Simulation summary

amorphous InGaZnO4 cooled from the melt at 3 K/ps, In atom (bonded to 5 O at 2.07 to 2.21 Å), quenched structure 3, no defects / LAK on r2SCAN geometries (remark: such values missed their lab check, which had only other elements; a learned potential made the glass) / quadrupole coupling constant C_Q of ¹¹⁵In: 215 MHz